{"compound": "tetragonal GaAl4N5(1 1 0) surface", "space_group": "I4/m", "system": "13.7 Å slab", "method": "DFT-PBEsol", "ionization potential (IP) [eV]": 5.2}
{"compound": "rhombohedral BeCd4SSe4(11-20) surface", "space_group": "R3m", "system": "4.1 Å slab", "method": "DFT-r2SCAN", "ionization potential (IP) [eV]": 6.2}
{"compound": "orthorhombic SrMgGe(0 0 1) surface", "space_group": "Pnma", "system": "4.2 Å slab", "method": "DFT-HSE06", "ionization potential (IP) [eV]": 2.5}
{"compound": "monoclinic Ti2Se3(0 1 0) surface", "space_group": "P2_1/m", "system": "7.0 Å slab", "method": "GAM", "ionization potential (IP) [eV]": 4.8}
{"compound": "monoclinic MgY2F8(0 0 1) surface", "space_group": "C2/m", "system": "12.9 Å slab", "method": "TASK", "ionization potential (IP) [eV]": 8.3}
{"compound": "trigonal Li2PdBr6", "space_group": "P-31m", "system": "isolated sheet, 4 monolayers", "method": "HSEsol", "ionization potential (IP) [eV]": 7.9}
{"compound": "hexagonal cesium hydride(10-10) surface", "space_group": "P6_3/mmc", "system": "14.9 Å slab", "method": "DFT-HSE06", "ionization potential (IP) [eV]": 2.7}
{"compound": "1T-PtSe2", "space_group": "P-3m1", "system": "sheet, 2 layers", "method": "DFT (LDA)", "ionization potential (IP) [eV]": 5.0}
{"compound": "AgAsO3", "space_group": "R-3", "system": "(11-20) surface, 9.8 Å film", "method": "HISS", "ionization potential (IP) [eV]": 7.9}
{"compound": "PbSnSe2", "system": "neutral Pb_Sn in a sheet, 36-atom host supercell", "method": "DFT (LDA)", "remark": "doubtful", "ionization potential (IP) [eV]": 5.9}
{"compound": "Ge2STe", "system": "isolated sheet", "method": "rMS-RPBEl", "remark": "doubtful", "ionization potential (IP) [eV]": 4.1}
{"compound": "tetragonal TlHF2(1 0 0) surface", "space_group": "I4/mcm", "system": "14.6 Å slab", "method": "vdW-DF3-opt2", "ionization potential (IP) [eV]": 7.2}
{"compound": "triclinic Ba2Se3(0 1 0) surface", "space_group": "P-1", "system": "9.8 Å slab", "method": "DFT-r2SCAN", "ionization potential (IP) [eV]": 3.9}
{"compound": "Al2BP3", "system": "(100) surface slab, thickness: approx. 7 Å, indexing: ordered cell, substitution: Sb for outermost P", "method": "DFT-r2SCAN", "ionization potential (IP) [eV]": 5.1}
{"compound": "cubic CoAsTe(0 0 1) surface", "space_group": "P2_13", "system": "8.9 Å slab", "method": "r²SCAN+rVV10", "ionization potential (IP) [eV]": 4.9}
{"compound": "orthorhombic Zr2SSe3", "space_group": "Pmn2_1", "system": "isolated sheet, 4 monolayers", "method": "mBEEF", "remark": "doubtful", "ionization potential (IP) [eV]": 6.1}
{"compound": "monoclinic InGa2PSb2(0 1 0) surface", "space_group": "Cm", "system": "6.4 Å slab", "method": "DFT (LDA)", "ionization potential (IP) [eV]": 4.9}
{"compound": "WTiO4", "space_group": "P21212", "system": "(100) surface, 4.6 Å film", "method": "DFT-r2SCAN", "ionization potential (IP) [eV]": 5.7}
{"compound": "Ga2SeS", "system": "neutral Se_Ga (next to 1 Ga, 1 S and 2 Se) in a sheet, 32-atom host supercell", "method": "HISS", "remark": "doubtful", "ionization potential (IP) [eV]": 6.2}
{"compound": "KCaBr3", "space_group": "R-3", "system": "(0001) surface, 14.3 Å film", "method": "DFT-r2SCAN", "ionization potential (IP) [eV]": 7.9}
{"compound": "carbon nitride imide (HC2N3)", "system": "(1 1 0) slab, 11.6 Å slab", "method": "optB86b-vdW", "ionization potential (IP) [eV]": 6.7}
{"compound": "MgCd3STe3", "space_group": "P3m1", "system": "(11-20) surface, 11.1 Å film", "method": "optB86b-vdW", "ionization potential (IP) [eV]": 5.5}
{"compound": "tetragonal Zn2SeTe(1 1 0) surface", "space_group": "I-42d", "system": "10.4 Å slab", "method": "N12-SX", "ionization potential (IP) [eV]": 5.8}
{"compound": "cubic lithium hexahydridoplatinate(IV)", "space_group": "Fm-3m", "system": "(1 1 1) slab, 7.6 Å slab", "method": "HISS", "ionization potential (IP) [eV]": 7.3}
{"compound": "InSiTe3", "system": "Ga_In in a sheet, 1-in-6 replacement", "method": "DFT-r2SCAN", "ionization potential (IP) [eV]": 5.5}
{"compound": "tetragonal PtTe(1 0 1) surface", "space_group": "P4_2/mmc", "system": "13.6 Å slab", "method": "DFT-HSE06", "ionization potential (IP) [eV]": 5.2}
{"compound": "monoclinic Al2V2O7(0 0 1) surface", "space_group": "C2/c", "system": "14.5 Å slab", "method": "LDA+U", "ionization potential (IP) [eV]": 5.3}
{"compound": "LaPTe", "system": "(010) surface slab, thickness: approx. 8 Å, indexing: ordered cell, substitution: Se for outermost Te", "method": "DFT-PBEsol", "ionization potential (IP) [eV]": 4.1}
{"compound": "orthorhombic ScAgSnS3(0 1 0) surface", "space_group": "Cmcm", "system": "13.7 Å slab", "method": "GAM", "ionization potential (IP) [eV]": 5.1}
{"compound": "orthorhombic CdHg4SeTe4(0 1 0) surface", "space_group": "Imm2", "system": "6.8 Å slab", "method": "DFT-HSE06", "ionization potential (IP) [eV]": 5.3}
{"compound": "LiLa2O3H", "space_group": "Immm", "system": "(010) surface, 5.6 Å film", "method": "BLYP+D3", "ionization potential (IP) [eV]": 3.2}
{"compound": "Ca2Au2PSb", "space_group": "P3m1", "system": "(11-20) surface, 8.9 Å film", "method": "HSE12s", "remark": "doubtful: this k-mesh is coarse for a metal", "ionization potential (IP) [eV]": 4.1}